First-principles data

* sapphire (aluminium oxide), La atom occupying an Al lattice site neighboring a C atom occupying an Al lattice site, charge 0, spin 1/2, about C1 symmetry, nucleus: O with 1 C at 1.42 Å and 3 Al at 1.90 to 2.11 Å, 1.42 Å from the atom with the most spin: r²SCAN on HSE06 geometries quadrupole coupling eQVzz/h of ¹⁷O -7.55 MHz, net spin on the atom (in its Voronoi cell) 0.053 electrons
* HfZrO4 (Pc), Al on Hf's site next to Sc on Hf's site, polar orthorhombic phase, Hf and Zr in alternate (001) planes, charge -1, spin 1/2, about C1 symmetry, nucleus: O with 1 Sc at 2.04 Å, 1 Zr at 2.11 Å and 1 Hf at 2.16 Å, 2.81 Å from the atom with the most spin: r²SCAN on HSE06 geometries (remark: this charge is never the stable one) quadrupole coupling eQVzz/h of ¹⁷O 1.35 MHz, net spin on the atom (in its Voronoi cell) 0.044 electrons
* monoclinic hafnium dioxide (P21/c), Cu interstitial neighboring a Sr atom occupying a Hf lattice site, charge 0, spin 1/2, about C1 symmetry, nucleus: O with 1 Cu at 1.92 Å and 3 Hf at 2.13 to 2.20 Å, 1.92 Å from the atom with the most spin: r²SCAN on HSE06 geometries quadrupole coupling eQVzz/h of ¹⁷O -3.30 MHz, net spin on the atom (in its Voronoi cell) 0.107 electrons